We ran r2SCAN meta-GGA on zinc substituting for aluminum (Zn_{Al}) in Al₂Ga₂Sr₃ (space group C2/m) (1 of 8 replaced) and found that its density of states within about 0.4 eV of the Fermi level is 0.601 states/eV per atom.
When silver substituting for titanium (Ag_{Ti}) in anti-CdI2-type Ti₂O (space group P3̄m1) (1 of 18 replaced) is calculated with TM, the density of states within about 0.4 eV of the Fermi level is 0.505 states/eV per atom.
When Al₇Ga₆Sr₂Si (space group P1) (intermediate pair) is calculated with HSE06 hybrid DFT, the density of states within about 0.4 eV of the Fermi level is 0.225 states/eV per atom.
When V substituting for Zr (4-fold site) in Zr5Ni4Al (space group P4/m) (1 in 15) is calculated with HSEsol, the density of states within about 0.4 eV of the Fermi level is 0.473 states/eV per atom, the spin polarisation near the Fermi level is -0.14 %, the net spin moment of the cell is 3.243 μB and the largest spin moment on one atom is 2.799 μB.